First-principles data

Within SevenNet-0 (machine-learned potential), a neutral Si vacancy in HfSiC2 [Pmc21] (32-atom cell, from the pure elements) (remark: doubtful: it relaxed to a cell whose proportions differ from the given one's by over 8%) is found to have an E_form of 4.47 eV.

Within PET-OMAD-S (machine-learned potential), a neutral vacant strontium site in SrHfZr2N4 [#160] (32-atom cell, from the pure elements) is found to have an E_form of 1.64 eV.

A neutral Ru vacancy (site 2 of 2) in Y3RuO6 [R-3] (40-atom cell, from the pure elements) was studied in PBEsol, where its E_form equals 4.28 eV.

A neutral vacant gallium site in MoCoGa [#107] (27-atom cell, from the pure elements) was studied in PBEsol, where its E_form equals 2.04 eV.

Within SevenNet-l3i5 (machine-learned potential), a neutral vacant nitrogen site in Th2NAsO [#156] (30-atom cell, from the pure elements) is found to have an E_form of 3.38 eV.

Within SevenNet-l3i5 (machine-learned potential), a neutral Zr-on-Cu antisite in HfZr2Cu [P4/mmm] (32-atom cell, from the pure elements) is found to have an E_form of 1.43 eV.

Neutral antimony on the chlorine site (site 1 of 2) in K2NaSbCl6 [#146] (30-atom cell, from the pure elements) was studied in r²SCAN, where its E_form equals 3.44 eV.

A neutral vacant hafnium site (site 1 of 2) in Hf3GeO8 [#10] (24-atom cell, from the pure elements) was studied in vdW-DF-cx (remark: doubtful: it includes the strain energy of another functional's geometry), where its E_form equals 17.48 eV.

Within r²SCAN, a neutral vacant niobium site (next to 1 Al, 12 Co and 3 Nb) in Nb3Co8Al [#156] (36-atom cell, from the pure elements) is found to have an E_form of 2.38 eV.

Neutral gallium on the cobalt site in ZrCoGa2 [#63] (32-atom cell, from the pure elements) was studied in r²SCAN, where its E_form equals 0.28 eV.

Within r²SCAN+SOC, a neutral vacant gold site (next to 6 Au, 4 Cu and 2 Ga) in Au6Cu3Ga2 [#2] (33-atom cell, from the pure elements) (remark: doubtful: it includes the strain energy of another functional's geometry) is found to have an E_form of 0.38 eV.

A neutral Bi-on-Te antisite (6-fold site) in Bi10Te3 [R-3m] (52-atom cell, Bi-rich) was studied in r²SCAN+D3(BJ), where its E_form equals 0.32 eV.

Within r²SCAN, neutral lanthanum on the yttrium site in LaYBC2 [#107] (25-atom cell, from the pure elements) is found to have an E_form of 0.11 eV.

A neutral vacant silicon site (site 5 of 6) in SnSi3 [#1] (32-atom cell, Si-rich) was studied in r²SCAN, where its E_form equals 2.52 eV.

Within HSE06, a neutral O vacancy (site 8 of 8) in SrCa3Sn4O12 [Pm] (40-atom cell, from the pure elements) is found to have an E_form of 4.61 eV.

Within MS0, a neutral vacant sodium site (site 1 of 2) in Na2CdMnCl6 [#146] (30-atom cell, from the pure elements) (remark: doubtful: it includes the strain energy of another functional's geometry) is found to have an E_form of 4.08 eV.

Within HSE06+D3(BJ), a neutral vacant selenium site (site 5 of 5) in Hf2TaSSe5 [#156] (36-atom cell, from the pure elements) (remark: doubtful: it includes the strain energy of another functional's geometry) is found to have an E_form of 4.36 eV.

Neutral bismuth on the selenium site (site 1 of 2) in Sc4BiSe3 [#47] (32-atom cell, from the pure elements) was studied in LDA (remark: doubtful: it includes the strain energy of another functional's geometry), where its E_form equals 1.83 eV.

Within PBEsol, a neutral vacant chromium site in PdCr2Te4 [#141] (28-atom cell, from the pure elements) is found to have an E_form of 1.21 eV.

Neutral tellurium on the titanium site in titanium(IV) telluride (TiTe2) [#166] (36-atom cell, Ti-rich) was studied in HSE06+D3(BJ) (remark: doubtful: it includes the strain energy of another functional's geometry), where its E_form equals 4.35 eV.

Within PBEsol, a neutral vacant gallium site in Ga2AlSb3 [#8] (36-atom cell, from the pure elements) (remark: doubtful) is found to have an E_form of 1.97 eV.

A neutral vacant potassium site in KAgSe [#129] (24-atom cell, from the pure elements) was studied in SevenNet-l3i5+D3(BJ) (machine-learned potential), where its E_form equals 2.31 eV.

A neutral Co vacancy (site 4 of 7) in Co13Ni3 [Amm2] (32-atom cell, Ni-rich) was studied in PBEsol, where its E_form equals 2.07 eV.

A neutral C-on-Si antisite in Sc2Mn2CSi2 [I4/mmm] (35-atom cell, from the pure elements) was studied in SevenNet-l3i5 (machine-learned potential), where its E_form equals 1.86 eV.

A neutral vacant germanium site (site 9 of 10) in SnGe5 [#1] (36-atom cell, Ge-rich) was studied in PET-MAD-S 1.6 (machine-learned potential), where its E_form equals 1.47 eV.

A neutral V vacancy (site 4 of 7) in V13Pd3 [Amm2] (32-atom cell, V-rich) was studied in r²SCAN+SOC (remark: doubtful: it includes the strain energy of another functional's geometry), where its E_form equals 2.96 eV.

Within PBEsol, a neutral vacant lead site (site 2 of 2) in Mg4Pb4S7Se [#12] (32-atom cell, from the pure elements) is found to have an E_form of 2.10 eV.

Within PET-OMat-S (machine-learned potential), a neutral Fe-on-Co antisite in Fe3RhCo2 [P4/mmm] (24-atom cell, from the pure elements) is found to have an E_form of -0.03 eV.

A neutral Ge vacancy (4-fold site) in La2Rh4AlGe3 [P-4m2] (30-atom cell, from the pure elements) was studied in vdW-DF-cx (remark: doubtful: it includes the strain energy of another functional's geometry), where its E_form equals 1.87 eV.

A neutral As vacancy (site 3 of 3) in InGa4As5 [I-4m2] (30-atom cell, from the pure elements) was studied in r²SCAN, where its E_form equals 3.75 eV.

A neutral vacant selenium site (next to 2 Hf and 1 Sn) in a sheet of HfSn2S2Se4 (27-atom cell, from the pure elements) was studied in optB88-vdW (remark: doubtful: it includes the strain energy of another functional's geometry), where its E_form equals 1.39 eV.

A neutral B vacancy (site 2 of 3) in AlB3P4 [R3m] (32-atom cell, from the pure elements) was studied in PBEsol, where its E_form equals 3.16 eV.